Calculated properties

| formula | space group | theory | result |
|---|---|---|---|
| Y6SnP2S3 | C2/m, No. 12 | r2SCAN meta-GGA | Vzz at the Sn nucleus 6.85 ×10²¹ V/m²; asymmetry parameter η of the Sn EFG tensor 0.25; Vzz at the P nucleus 0.83 ×10²¹ V/m²; asymmetry parameter η of the P EFG tensor 0.24 |
| La2YRu | Cmcm | r2SCAN meta-GGA | Vzz at the Ru nucleus -4.52 ×10²¹ V/m²; asymmetry parameter η of the Ru EFG tensor 0.54; abs(CQ) for Ru 50.3 MHz; highest nuclear quadrupole resonance frequency of ruthenium 14.4 MHz |
| Sc4Mg5Co2 | P2/m, No. 10 | r2SCAN meta-GGA | Vzz at the Co nucleus 5.08 ×10²¹ V/m²; asymmetry parameter η of the Co EFG tensor 0.10; abs(CQ) for Co 51.6 MHz; highest nuclear quadrupole resonance frequency of cobalt 11.0 MHz |
| SrFeRhO6 | P312, No. 149 | r2SCAN+U | Vzz at the Sr nucleus -3.66 ×10²¹ V/m²; asymmetry parameter η of the Sr EFG tensor 0.00; abs(CQ) for Sr 27.0 MHz; highest nuclear quadrupole resonance frequency of strontium 4.50 MHz; Vzz at the Fe nucleus 2.15 ×10²¹ V/m²; asymmetry parameter η of the Fe EFG tensor 0.00 |
| paraelectric thiourea (CH4N2S) | - | r2SCAN+rVV10 | Vzz at the C nucleus 3.15 ×10²¹ V/m²; asymmetry parameter η of the C EFG tensor 0.29; Vzz at the N nucleus -7.36 ×10²¹ V/m²; asymmetry parameter η of the N EFG tensor 0.35; abs(CQ) for N 3.64 MHz; highest nuclear quadrupole resonance frequency of nitrogen 3.04 MHz |
| Li4TaVO6 | C2, No. 5 | r2SCAN+U | Vzz at the Ta nucleus 6.74 ×10²¹ V/m²; asymmetry parameter η of the Ta EFG tensor 0.22; abs(CQ) for Ta 516 MHz; highest nuclear quadrupole resonance frequency of tantalum 110 MHz; Vzz at the V nucleus -7.66 ×10²¹ V/m²; asymmetry parameter η of the V EFG tensor 0.08 |
| RbPaWO6 | Imma, No. 74 | r2SCAN meta-GGA | Vzz at the W nucleus 10.3 ×10²¹ V/m²; asymmetry parameter η of the W EFG tensor 0.08 |
| CuInTiS4 | Imma | r2SCAN meta-GGA | Vzz at the Cu nucleus -0.97 ×10²¹ V/m²; asymmetry parameter η of the Cu EFG tensor 0.99; abs(CQ) for Cu 5.14 MHz; highest nuclear quadrupole resonance frequency of copper 2.96 MHz; Vzz at the In nucleus 7.95 ×10²¹ V/m²; asymmetry parameter η of the In EFG tensor 0.09 |
| K3LaY2Se6 | C2/m, No. 12 | r2SCAN+rVV10 | Vzz at the La nucleus 4.57 ×10²¹ V/m²; asymmetry parameter η of the La EFG tensor 0.01; abs(CQ) for La 22.8 MHz; highest nuclear quadrupole resonance frequency of lanthanum 4.88 MHz; Vzz at the Y nucleus 1.05 ×10²¹ V/m²; asymmetry parameter η of the Y EFG tensor 0.01 |
| Na5CuAs2 | P63/mmc, No. 194 | r2SCAN meta-GGA | Vzz at the Cu nucleus -9.58 ×10²¹ V/m²; asymmetry parameter η of the Cu EFG tensor 0.00; abs(CQ) for Cu 51.0 MHz; highest nuclear quadrupole resonance frequency of copper 25.5 MHz; Vzz at the As nucleus -0.145 ×10²¹ V/m²; asymmetry parameter η of the As EFG tensor 0.00 |
| CuClF2 | P-1, No. 2 | r2SCAN+rVV10 | Vzz at the Cu nucleus -17.6 ×10²¹ V/m²; asymmetry parameter η of the Cu EFG tensor 0.16; abs(CQ) for Cu 93.5 MHz; highest nuclear quadrupole resonance frequency of copper 47.0 MHz; Vzz at the Cl nucleus 56.2 ×10²¹ V/m²; asymmetry parameter η of the Cl EFG tensor 0.01 |
| Pb2CoTeO6 | P-1, No. 2 | r2SCAN+U | Vzz at the Pb nucleus 6.49 ×10²¹ V/m²; asymmetry parameter η of the Pb EFG tensor 0.68; Vzz at the Co nucleus 8.25 ×10²¹ V/m²; asymmetry parameter η of the Co EFG tensor 0.13; abs(CQ) for Co 83.8 MHz; highest nuclear quadrupole resonance frequency of cobalt 17.9 MHz |
| FrHTe | Amm2 | r2SCAN+rVV10 | Vzz at the H nucleus 3.04 ×10²¹ V/m²; asymmetry parameter η of the H EFG tensor 0.01; abs(CQ) for H 0.210 MHz; highest nuclear quadrupole resonance frequency of hydrogen 0.158 MHz; Vzz at the Te nucleus 85.6 ×10²¹ V/m²; asymmetry parameter η of the Te EFG tensor 0.00 |
| RbYS2 | R-3m | r2SCAN+rVV10 | Vzz at the S nucleus -0.135 ×10²¹ V/m²; asymmetry parameter η of the S EFG tensor 0.00; abs(CQ) for S 0.227 MHz; highest nuclear quadrupole resonance frequency of sulfur 0.113 MHz |
| Ba3Sr2Ca8 | C2/m, No. 12 | r2SCAN meta-GGA | Vzz at the Sr nucleus -1.51 ×10²¹ V/m²; asymmetry parameter η of the Sr EFG tensor 0.47; abs(CQ) for Sr 11.1 MHz; highest nuclear quadrupole resonance frequency of strontium 1.82 MHz |
| Zr3NiIr2Zn2Ga | Amm2, No. 38 | r2SCAN meta-GGA | Vzz at the Ni nucleus 3.22 ×10²¹ V/m²; asymmetry parameter η of the Ni EFG tensor 0.51; abs(CQ) for Ni 12.6 MHz; highest nuclear quadrupole resonance frequency of nickel 6.57 MHz; Vzz at the Zn nucleus 1.78 ×10²¹ V/m²; asymmetry parameter η of the Zn EFG tensor 0.14 |
| Sn3IrS8 | R-3m | r2SCAN+rVV10 | Vzz at the Sn nucleus -6.47 ×10²¹ V/m²; asymmetry parameter η of the Sn EFG tensor 0.48 |
| CoFeS3 | Cmc21, No. 36 | r2SCAN meta-GGA | Vzz at the Co nucleus -1.74 ×10²¹ V/m²; asymmetry parameter η of the Co EFG tensor 0.51; abs(CQ) for Co 17.7 MHz; highest nuclear quadrupole resonance frequency of cobalt 3.69 MHz; Vzz at the Fe nucleus 2.93 ×10²¹ V/m²; asymmetry parameter η of the Fe EFG tensor 0.85 |
| RbRa2BiO5 | Immm, No. 71 | r2SCAN meta-GGA | Vzz at the Rb nucleus 8.18 ×10²¹ V/m²; asymmetry parameter η of the Rb EFG tensor 0.16; abs(CQ) for Rb 26.4 MHz; highest nuclear quadrupole resonance frequency of rubidium 13.3 MHz; Vzz at the Ra nucleus -21.9 ×10²¹ V/m²; asymmetry parameter η of the Ra EFG tensor 0.68 |
| NaAgInCl6 | P312, No. 149 | r2SCAN+rVV10 | Vzz at the Na nucleus -0.04 ×10²¹ V/m²; asymmetry parameter η of the Na EFG tensor 0.00; abs(CQ) for Na 0.103 MHz; highest nuclear quadrupole resonance frequency of sodium 0.052 MHz; Vzz at the Ag nucleus -0.21 ×10²¹ V/m²; asymmetry parameter η of the Ag EFG tensor 0.00 |
| BaHgSn2Cl8 | P-1, No. 2 | r2SCAN+rVV10 | Vzz at the Ba nucleus -9.98 ×10²¹ V/m²; asymmetry parameter η of the Ba EFG tensor 0.86; abs(CQ) for Ba 57.0 MHz; highest nuclear quadrupole resonance frequency of barium 31.8 MHz; Vzz at the Sn nucleus -13.3 ×10²¹ V/m²; asymmetry parameter η of the Sn EFG tensor 0.23 |
| InSbF4 | P21/c, No. 14 | r2SCAN+rVV10 | Vzz at the In nucleus -5.19 ×10²¹ V/m²; asymmetry parameter η of the In EFG tensor 0.97; abs(CQ) for In 96.8 MHz; highest nuclear quadrupole resonance frequency of indium 14.8 MHz; Vzz at the Sb nucleus -34.4 ×10²¹ V/m²; asymmetry parameter η of the Sb EFG tensor 0.11 |
| Rh5Si2B | Pbam | r2SCAN meta-GGA | Vzz at the Si nucleus 2.69 ×10²¹ V/m²; asymmetry parameter η of the Si EFG tensor 0.17; Vzz at the B nucleus 1.02 ×10²¹ V/m²; asymmetry parameter η of the B EFG tensor 0.87; abs(CQ) for B 0.997 MHz; highest nuclear quadrupole resonance frequency of boron 0.558 MHz |
| Y2PtAg | P21/m, No. 11 | r2SCAN meta-GGA | Vzz at the Ag nucleus -6.60 ×10²¹ V/m²; asymmetry parameter η of the Ag EFG tensor 0.91 |